At the r2SCAN with spin–orbit coupling level, Sr2Sb2O2S3 (C2/m, No. 12) shows an intrinsic charge-carrier density (ni, 600 K) of 2.4e+14 cm^-3 and an intrinsic charge-carrier density (ni, 900 K) of 3.3e+16 cm^-3.
According to HSE06 with spin–orbit coupling, Sc4O4Se3 (Amm2, No. 38) has an intrinsic charge-carrier density (ni, 900 K) of 2.6e+16 cm^-3.
At the HSE06 with spin–orbit coupling level, Nb2PdS5 (C2/m) shows an intrinsic charge-carrier density (ni, 300 K) of 3.6e+20 cm^-3, an intrinsic charge-carrier density (ni, 600 K) of 4.2e+20 cm^-3 and an intrinsic charge-carrier density (ni, 900 K) of 5.2e+20 cm^-3.
At the r2SCAN with spin–orbit coupling level, Hg3AsS4Cl (P6_3mc, No. 186) shows an intrinsic charge-carrier density (ni, 900 K) of 3.1e+15 cm^-3.
At the r2SCAN with spin–orbit coupling level, the tantalum nickel phosphide TaNiP (Pnma, No. 62) (remark: The undoped crystal's own electrons and holes change the coefficient by 10 μV/K or more up to 10²¹ per cm³ at 300 K, up to 10²¹ at 600 K and up to 10²¹ at 900 K, and the second set's often at heavier doping and lower temperature too. Those values hang on the overlap, and on giving electrons and holes the same relaxation time. r2SCAN can close a real gap. HSE06 gives these bands no gap) shows an intrinsic charge-carrier density (ni, 300 K) of 2.6e+20 cm^-3, an intrinsic charge-carrier density (ni, 600 K) of 4.2e+20 cm^-3 and an intrinsic charge-carrier density (ni, 900 K) of 7.2e+20 cm^-3.
At the r2SCAN with spin–orbit coupling level, the rubidium arsenide Rb2As3 (Fmmm, No. 69) (remark: The undoped crystal's own electrons and holes change the coefficient by 10 μV/K or more up to 10¹⁸ per cm³ at 600 K and up to 10¹⁹ at 900 K, and the second set's often at heavier doping and lower temperature too. Those values hang on the gap, and on giving electrons and holes the same relaxation time. r2SCAN usually makes a gap too narrow. HSE06 gives these bands a gap of 0.93 eV) shows an intrinsic charge-carrier density (ni, 600 K) of 1.6e+17 cm^-3 and an intrinsic charge-carrier density (ni, 900 K) of 3.2e+18 cm^-3.
According to r2SCAN with spin–orbit coupling, Ge (remark: The undoped crystal's own electrons and holes change the coefficient by 10 μV/K or more up to 10¹⁹ per cm³ at 600 K and up to 10¹⁹ at 900 K, and the second set's often at heavier doping and lower temperature too. Those values, of which some even have their sign reversed, hang on the gap, and on giving electrons and holes the same relaxation time. r2SCAN usually makes a gap too narrow. HSE06 gives these bands a gap of 0.69 eV) has an intrinsic charge-carrier density (ni, 300 K) of 1.1e+16 cm^-3, an intrinsic charge-carrier density (ni, 600 K) of 9e+17 cm^-3 and an intrinsic charge-carrier density (ni, 900 K) of 5.5e+18 cm^-3.
According to r2SCAN with spin–orbit coupling, the zirconium ruthenium antimonide Zr2Ru3Sb2 (R3m, No. 160) (remark: The undoped crystal's own electrons and holes change the coefficient by 10 μV/K or more up to 10¹⁸ per cm³ at 600 K and up to 10¹⁹ at 900 K, and the second set's often at heavier doping and lower temperature too. Those values hang on the gap, and on giving electrons and holes the same relaxation time. HSE06 gives these bands a gap of 1.15 eV) has an intrinsic charge-carrier density (ni, 600 K) of 3e+17 cm^-3 and an intrinsic charge-carrier density (ni, 900 K) of 6.3e+18 cm^-3.
At the r2SCAN with spin–orbit coupling level, intermetallic Zr2FePdBi2 (I-42d, No. 122) (remark: The undoped crystal's own electrons and holes change the coefficient by 10 μV/K or more up to 10¹⁸ per cm³ at 600 K and up to 10¹⁹ at 900 K, and the second set's often at heavier doping and lower temperature too. Those values, of which some even have their sign reversed, hang on the gap, and on giving electrons and holes the same relaxation time. HSE06 gives these bands a gap of 1.00 eV) shows an intrinsic charge-carrier density (ni, 600 K) of 2.3e+17 cm^-3 and an intrinsic charge-carrier density (ni, 900 K) of 5.4e+18 cm^-3.
According to HSE06 with spin–orbit coupling, Mo3Te2S4 (P3m1) has an intrinsic charge-carrier density (ni, 300 K) of 3.3e+20 cm^-3, an intrinsic charge-carrier density (ni, 600 K) of 3.6e+20 cm^-3 and an intrinsic charge-carrier density (ni, 900 K) of 4.3e+20 cm^-3.
According to r2SCAN with spin–orbit coupling, LaAsS (Pnma, No. 62) (remark: The undoped crystal's own electrons and holes change the coefficient by 10 μV/K or more up to 10¹⁸ per cm³ at 300 K, up to 10¹⁹ at 600 K and up to 10²⁰ at 900 K, and the second set's often at heavier doping and lower temperature too. Those values, of which some even have their sign reversed, hang on the gap, and on giving electrons and holes the same relaxation time. r2SCAN usually makes a gap too narrow. HSE06 gives these bands a gap of 0.11 eV) has an intrinsic charge-carrier density (ni, 300 K) of 1.1e+18 cm^-3, an intrinsic charge-carrier density (ni, 600 K) of 7.4e+18 cm^-3 and an intrinsic charge-carrier density (ni, 900 K) of 2.1e+19 cm^-3.
According to HSE06 with spin–orbit coupling, the mercury zinc selenide HgZnSe2 (I-42d, No. 122) has an intrinsic charge-carrier density (ni, 600 K) of 1.4e+15 cm^-3 and an intrinsic charge-carrier density (ni, 900 K) of 5.7e+16 cm^-3.
According to r2SCAN with spin–orbit coupling, the strontium silver fluoride SrAg2F8 (I422, No. 97) has an intrinsic charge-carrier density (ni, 900 K) of 9.3e+15 cm^-3.
According to HSE06 with spin–orbit coupling, the calcium silver silicide Ca2AgSi3 (Fmmm, No. 69) has an intrinsic charge-carrier density (ni, 300 K) of 7.7e+20 cm^-3, an intrinsic charge-carrier density (ni, 600 K) of 7.8e+20 cm^-3 and an intrinsic charge-carrier density (ni, 900 K) of 8.1e+20 cm^-3.
According to r2SCAN with spin–orbit coupling, the titanium tin sulfide TiSnS3 (Pnma, No. 62) (remark: The undoped crystal's own electrons and holes change the coefficient by 10 μV/K or more up to 10¹⁹ per cm³ at 600 K and up to 10²⁰ at 900 K, and the second set's often at heavier doping and lower temperature too. Those values hang on the gap, and on giving electrons and holes the same relaxation time. r2SCAN usually makes a gap too narrow. HSE06 gives these bands a gap of 0.82 eV) has an intrinsic charge-carrier density (ni, 300 K) of 2.9e+16 cm^-3, an intrinsic charge-carrier density (ni, 600 K) of 3.7e+18 cm^-3 and an intrinsic charge-carrier density (ni, 900 K) of 2.5e+19 cm^-3.
According to r2SCAN with spin–orbit coupling, delafossite CuInO2 (R-3m) (remark: The undoped crystal's own electrons and holes change the coefficient by 10 μV/K or more up to 10¹⁹ per cm³ at 600 K and up to 10²⁰ at 900 K, and the second set's often at heavier doping and lower temperature too. Those values, of which some even have their sign reversed, hang on the gap, and on giving electrons and holes the same relaxation time. r2SCAN usually makes a gap too narrow. HSE06 gives these bands a gap of 1.68 eV) has an intrinsic charge-carrier density (ni, 600 K) of 3.9e+17 cm^-3 and an intrinsic charge-carrier density (ni, 900 K) of 5.6e+18 cm^-3.
At the r2SCAN with spin–orbit coupling level, SrRh2(SeO3)4 (P2/m, No. 10) shows an intrinsic charge-carrier density (ni, 900 K) of 1.9e+16 cm^-3.
According to r2SCAN with spin–orbit coupling, SrAgScS3 (P21/m) (remark: The undoped crystal's own electrons and holes change the coefficient by 10 μV/K or more up to 10¹⁸ per cm³ at 900 K, and the second set's often at heavier doping and lower temperature too. Those values hang on the gap, and on giving electrons and holes the same relaxation time. r2SCAN usually makes a gap too narrow. HSE06 gives these bands a gap of 1.61 eV) has an intrinsic charge-carrier density (ni, 600 K) of 5.3e+15 cm^-3 and an intrinsic charge-carrier density (ni, 900 K) of 2.5e+17 cm^-3.
According to r2SCAN with spin–orbit coupling, ZrSe2S (P2_1/m, No. 11) (remark: The undoped crystal's own electrons and holes change the coefficient by 10 μV/K or more up to 10¹⁸ per cm³ at 600 K and up to 10¹⁹ at 900 K, and the second set's often at heavier doping and lower temperature too. Those values, of which some even have their sign reversed, hang on the gap, and on giving electrons and holes the same relaxation time. r2SCAN usually makes a gap too narrow. HSE06 gives these bands a gap of 1.25 eV) has an intrinsic charge-carrier density (ni, 600 K) of 1.4e+17 cm^-3 and an intrinsic charge-carrier density (ni, 900 K) of 3e+18 cm^-3.
At the r2SCAN with spin–orbit coupling level, BaSr2CaSb2O (I4mm, No. 107) (remark: The undoped crystal's own electrons and holes change the coefficient by 10 μV/K or more up to 10¹⁸ per cm³ at 900 K, and the second set's often at heavier doping and lower temperature too. Those values hang on the gap, and on giving electrons and holes the same relaxation time. r2SCAN usually makes a gap too narrow. HSE06 gives these bands a gap of 1.27 eV) shows an intrinsic charge-carrier density (ni, 600 K) of 9.8e+14 cm^-3 and an intrinsic charge-carrier density (ni, 900 K) of 6e+16 cm^-3.
At the HSE level, ErZnAsO (P4/nmm) shows an intrinsic charge-carrier density (ni, 900 K) of 3.4e+15 cm^-3.
According to r2SCAN with spin–orbit coupling, SrNbO2N (Ima2) (remark: The undoped crystal's own electrons and holes change the coefficient by 10 μV/K or more up to 10¹⁹ per cm³ at 900 K, and the second set's often at heavier doping and lower temperature too. Those values hang on the gap, and on giving electrons and holes the same relaxation time. r2SCAN usually makes a gap too narrow. HSE06 gives these bands a gap of 1.37 eV) has an intrinsic charge-carrier density (ni, 600 K) of 2.7e+16 cm^-3 and an intrinsic charge-carrier density (ni, 900 K) of 8.2e+17 cm^-3.
According to HSE, intermetallic TmMgGa (P-62m, No. 189) has an intrinsic charge-carrier density (ni, 300 K) of 3.2e+20 cm^-3, an intrinsic charge-carrier density (ni, 600 K) of 3.4e+20 cm^-3 and an intrinsic charge-carrier density (ni, 900 K) of 4e+20 cm^-3.
According to r2SCAN with spin–orbit coupling, Cd2Zn2TeSe3 (C2, No. 5) has an intrinsic charge-carrier density (ni, 600 K) of 1.4e+14 cm^-3 and an intrinsic charge-carrier density (ni, 900 K) of 1.4e+16 cm^-3.
According to r2SCAN with spin–orbit coupling, Cu2ZnSiTe3S (Cm) (remark: The undoped crystal's own electrons and holes change the coefficient by 10 μV/K or more up to 10¹⁸ per cm³ at 600 K and up to 10¹⁹ at 900 K, and the second set's often at heavier doping and lower temperature too. Those values, of which some even have their sign reversed, hang on the gap, and on giving electrons and holes the same relaxation time. r2SCAN usually makes a gap too narrow. HSE06 gives these bands a gap of 1.02 eV) has an intrinsic charge-carrier density (ni, 300 K) of 4.3e+14 cm^-3, an intrinsic charge-carrier density (ni, 600 K) of 1.8e+17 cm^-3 and an intrinsic charge-carrier density (ni, 900 K) of 2.1e+18 cm^-3.
At the HSE06 with spin–orbit coupling level, SbTeSe (C2/m, No. 12) shows an intrinsic charge-carrier density (ni, 300 K) of 1.2e+17 cm^-3, an intrinsic charge-carrier density (ni, 600 K) of 3.7e+18 cm^-3 and an intrinsic charge-carrier density (ni, 900 K) of 1.9e+19 cm^-3.
According to HSE06 with spin–orbit coupling, TiRuGe (Ima2) has an intrinsic charge-carrier density (ni, 300 K) of 9.4e+20 cm^-3, an intrinsic charge-carrier density (ni, 600 K) of 1e+21 cm^-3 and an intrinsic charge-carrier density (ni, 900 K) of 1.2e+21 cm^-3.
At the HSE06 with spin–orbit coupling level, Sb2SeS2 (C2/m, No. 12) shows an intrinsic charge-carrier density (ni, 900 K) of 2.5e+16 cm^-3.
At the r2SCAN with spin–orbit coupling level, the bismuth scandium oxide Bi3ScO7 (C222_1, No. 20) (remark: The undoped crystal's own electrons and holes change the coefficient by 10 μV/K or more up to 10²⁰ per cm³ at 300 K, up to 10²¹ at 600 K and up to 10²¹ at 900 K, and the second set's often at heavier doping and lower temperature too. Those values, of which some even have their sign reversed, hang on the overlap, and on giving electrons and holes the same relaxation time. r2SCAN can close a real gap. HSE06 gives these bands a gap of 0.12 eV) shows an intrinsic charge-carrier density (ni, 300 K) of 6.5e+19 cm^-3, an intrinsic charge-carrier density (ni, 600 K) of 1.8e+20 cm^-3 and an intrinsic charge-carrier density (ni, 900 K) of 4.1e+20 cm^-3.
At the HSE06 with spin–orbit coupling level, the hafnium titanium platinum antimonide HfTi2Pt4Sb4 (I-42m, No. 121) shows an intrinsic charge-carrier density (ni, 900 K) of 7.3e+16 cm^-3.
According to r2SCAN with spin–orbit coupling, příbramite (CuSbSe2) (Pnma, No. 62) (remark: The undoped crystal's own electrons and holes change the coefficient by 10 μV/K or more up to 10¹⁸ per cm³ at 600 K and up to 10²⁰ at 900 K, and the second set's often at heavier doping and lower temperature too. Those values, of which some even have their sign reversed, hang on the gap, and on giving electrons and holes the same relaxation time. r2SCAN usually makes a gap too narrow. HSE06 gives these bands a gap of 1.14 eV) has an intrinsic charge-carrier density (ni, 600 K) of 3.3e+17 cm^-3 and an intrinsic charge-carrier density (ni, 900 K) of 6e+18 cm^-3.
According to r2SCAN with spin–orbit coupling, the potassium silver selenide KAgSe (P4/nmm, No. 129) (remark: The undoped crystal's own electrons and holes change the coefficient by 10 μV/K or more up to 10¹⁸ per cm³ at 900 K, and the second set's often at heavier doping and lower temperature too. Those values hang on the gap, and on giving electrons and holes the same relaxation time. r2SCAN usually makes a gap too narrow. HSE06 gives these bands a gap of 1.34 eV) has an intrinsic charge-carrier density (ni, 600 K) of 5.6e+15 cm^-3 and an intrinsic charge-carrier density (ni, 900 K) of 2e+17 cm^-3.